Cu$_{3}$Pt$_{2}$Ag$_{3}$ [No. 12] / DFT (LDA) (remark: doubtful: it includes the strain energy of another functional's geometry) / ΔH$_{mix}$ relative to Pt$_{5}$Cu$_{3}$ (R-3m) and Ag$_{5}$Cu$_{3}$ (R-3m) 18.57 meV/atom